DFT results

crystal, symmetry, functional, remark, specific surface energy [J m-2]
(201)-oriented Zn4Ta2O9 surface, "C2/c, monoclinic", DFT-r2SCAN, perhaps lowered by a distortion, 0.93